First-principles data

Formula; Symmetry; Case; Method; Theoretical Eg^dir [eV]
Hg2Zn2Se3Te; P-4m2; -; B1WC; 0.564
Cd4Hg2S4TeSe; P1; (001)-plane biaxial strain: +4.5%; HSE; 0.858